DFT results

DFT (r2SCAN) run on BeCaO2 in P3121 finished: E_form = -3.06 eV atom⁻¹
VASP (PBEsol, Makov-Payne) run on 2Sc–vacancy complex in HfO2 (four-coordinated vacancy site, Δμ(O) = −2 eV) finished: first-electron lattice relaxation energy E_rel = 1.02 eV, optical depth of the first trapped electron = 2.10 eV